Simulation summary

AK13 predicts that monoclinic Hf3TiO8 (space group C2/m) (-2.4% (001) biaxial strain, out-of-plane dimension fixed) has a calculated band-gap energy of 3.20 eV.
PBEsol+DMFT gives orthorhombic Al2TaNbS8 (space group Immm) a largest lasting magnetic moment of any d shell in the paramagnetic regime of 0.064 Bohr magnetons, a maximum instantaneous local moment of a d shell of 1.641 Bohr magnetons and a quasiparticle mass enhancement factor m*/mb of 1.023.
r²SCAN predicts that monoclinic Ba2Ag3In (space group Cm) has an electronic density of states near the Fermi level (within about 0.2 eV) of 0.585 states/eV per atom, a ħω_p (directional average) of 2.163 eV and an orientation-averaged ρλ product of 45.01 10⁻¹⁶ Ω m².
r²SCAN predicts that trigonal NaCaScF6 (space group P3) has a mean atomic volume of 11.2 Å³/atom.
PBEsol predicts that monoclinic Ga5AsSb4 (space group Cm) has a bulk modulus B of 54 GPa.
AM05 gives Mg4HgO5 (space group C2/m) a conduction-band effective mass of 0.29 m_e.
PBEsol gives monoclinic Cd4Zn2SeS3Te2 (space group C2) a bulk modulus B of 56 GPa.
HSE06 gives tetragonal ZrTiPt2Si2 (space group P-4m2) ((100) plane strained biaxially by -2.4%) a calculated band-gap energy of 1.61 eV.
rVV10 gives GaPV2O8 (space group C2/m) (on the lattice of AlGaV2O8) a magnetic moment of 0.17 Bohr magnetons per atom.
RPA@r²SCAN predicts that trigonal CdBePH (space group P3m1) has a formation energy per atom of 0.04 eV/atom.
GW (G0W0 from r²SCAN) gives monoclinic AlBiO3 (space group C2/m) (+2% (001) biaxial strain, out-of-plane dimension fixed) a calculated band-gap energy of 4.30 eV.
WC predicts that monoclinic In2BiSbS4 (space group P2/m) (remark: doubtful: it includes the strain energy of another functional's geometry) has a formation energy per atom of -0.33 eV/atom.
PET-MAD-S 1.6 (machine-learned potential) predicts that cubic Ca3MgN (space group Pm-3m) has a formation energy per atom of -0.49 eV/atom.
r²SCAN predicts that AlGaSTe2 (space group Cc) has a static k value of 9.8.
HSE06 gives Mg2HgZn5Se8 (space group P3m1) a lowest ω_opt(Γ) (< 0 if imaginary) of 18.86 1/cm.
HSE06 gives tetragonal Sc2GaN3 (space group I4/mmm) ((001) plane strained biaxially by -1%) a calculated smallest direct gap of 1.556 eV, an elastic strain energy of 2.834 meV/atom and an average in-plane stress (tensile positive) of -4.137 GPa.
PBEsol gives monoclinic Ba4ZnCdAs4 (space group Cm) an average Ba-site bond length (first coordination sphere) of 3.316 Å.
r²SCAN gives monoclinic Hf2ZrTaTi8 (space group C2/m) a mean atomic volume of 18.6 Å³/atom.
PET-OMat-S (machine-learned potential) gives WFe2Ni (space group P4/mmm) (at 5 GPa) (remark: without LO-TO splitting) a highest phonon wavenumber at q = 0 (without LO–TO splitting) of 284 1/cm.
MACE-MPA-0 (machine-learned potential) gives Hf2GaN (space group R3m) (at 2.5 GPa) a mean atomic volume of 15.3 Å³/atom.
optB88-vdW gives rhombohedral TlSiP (space group R3m) (remark: doubtful: it includes the strain energy of another functional's geometry) a formation energy per atom of 0.24 eV/atom.
PBEsol predicts that orthorhombic Cs2Pt3Se4 (space group Fmmm) (remark: without LO-TO splitting) has a highest phonon wavenumber at q = 0 (without LO–TO splitting) of 238 1/cm.
r²SCAN+rVV10 predicts that Ru3Rh2Al5 (space group P2/m) has an electronic density of states near the Fermi level (within about 0.2 eV) of 0.512 states/eV per atom.
HSE06 predicts that monoclinic In2SnI4 (space group C2/m) has a formation energy per atom of -0.58 eV/atom.